DFT results

| formula | symmetry | system | functional | volume [A^3/atom] |
|---|---|---|---|---|
| zinc indium telluride (ZnIn₂Te₄) | I-4, #82 | (001) in-plane biaxial strain of -0.8% | PET-MAD-S 1.6 (machine-learned potential) | 34 |
| Ta₂W₃CrC₆ | Cm, #8 | - | r2SCAN meta-GGA | 10 |